An Ag-for-Si substitution in zinc-blende SiGe (an ordered alloy, charge 0, spin 1/2, about Cs symmetry, nucleus: Ag with 4 Ge at 2.47 to 2.54 Å, part of the defect, 2.53 Å from the atom with the most spin) was studied in PBEsol on HSE06 geometries (remark: transition-metal guests' couplings missed their lab check; not the lowest state that a search found; not HSE06's ground state; may be spin-contaminated; sensitive to the k-mesh; rough, as it's sensitive to the k-mesh), where its isotropic ¹⁰⁷Ag hyperfine coupling a equals 4.16 MHz and its axial ¹⁰⁷Ag hyperfine coupling b (A∥ = a + 2b) equals 11.8 MHz.

Within PBEsol on HSE06 geometries, an Ag-for-Zn substitution next to a Mg-for-Zn substitution in wurtzite ZnO [P63mc, no. 186] (charge +1, spin 1, about C1 symmetry, nucleus: Ag with 4 O at 2.08 to 2.13 Å, part of the defect and with the most spin) (remark: transition-metal guests' couplings missed their lab check; the orbital term is left out, and may be large) is found to have an isotropic ¹⁰⁷Ag hyperfine coupling a of 28.5 MHz and an axial ¹⁰⁷Ag hyperfine coupling b (A∥ = a + 2b) of -3.90 MHz.